Simulation summary

## monoclinic ruthenium tetraphosphide (010) surface, thickness t = 7.0 Å
HSE06 hybrid DFT results
theoretical E$_{gap}$: 0.74 eV
lab value: bulk RuP4 (r, CdP4 type, P21/c): band gap 0.38 eV (powder, 300 to 500 K, thermal gap, twice the resistivity activation energy, resistivity vs temperature)

## cubic SnZnRhIr (110) surface (space group F$\bar{4}$3m), thickness t = 4.4 Å
DFT (PBEsol) results
work function: 4.84 eV

## tetragonal Ca$_{4}$K$_{4}$As$_{3}$P (space group I4mm)
MACE-MPA-0 (machine-learned potential) results
ΔE$_{f}$: -0.84 eV atom⁻¹

## cubic InPtV$_{6}$ (space group Pm$\bar{3}$), neutral Pt antisite on the In site, 32-site supercell, all Δμ = 0 relative to the elemental phases
DFT (PBEsol) results
E$_{f}$: -2.29 eV

## monoclinic Fe$_{7}$Hf$_{2}$ (space group C2/m), neutral Hf vacancy, calculated in a cell of 36 atoms
optPBE-vdW results
DOS within ~0.4 eV of E$_{F}$: 1.014 states/eV per atom
DOS spin polarization near E$_{F}$: -19.13 %
M$_{tot}$ per cell: 55.2 μB
maximum site-projected spin moment: 2.354 μB

## orthorhombic TaSr$_{4}$SbN$_{2}$O$_{6}$ (space group Amm2)
SCAN results
theoretical E$_{gap}$: 3.18 eV

## orthorhombic AgLaCaSi$_{3}$ (space group Fmmm), Ge dopant on a Si site (site 1 of 2), 1/12 substitution
DFT (PBEsol) results
DOS within ~0.4 eV of E$_{F}$: 0.361 states/eV per atom

## tetragonal Cs$_{4}$Cl$_{3}$Br (100) surface (space group I4/mmm), thickness t = 3.5 Å
HSE06 hybrid DFT results
surface energy per unit area: 0.10 J/m^2